Computed values

| crystal | space group | case | functional | theoretical VBM–CBM gap [eV] |
|---|---|---|---|---|
| Y2N | R-3m, rhombohedral | - | HISS | 0.00 |
| Nb2CN | P63/mmc, hexagonal | - | HSE06 hybrid DFT | 0.00 |
| L12 CoNi3 | Pm-3m, cubic | - | HSE06 hybrid DFT | 0.00 |
| CdZnSi2As4 | I-4 | +1% biaxial strain in the (100) plane | HSE06 hybrid DFT | 1.60 |
| CsRbK2I4 | P2/m | - | HSE06 hybrid DFT | 4.83 |
| AuAsTe4 | C2/m, monoclinic | at 4.5 GPa | HSE06 hybrid DFT | 0.00 |
| NiIrCa2 | R3m, rhombohedral | - | HSEsol | 0.00 |
| Hf2TiGeO8 | Cmmm | - | HSE06 hybrid DFT | 3.38 |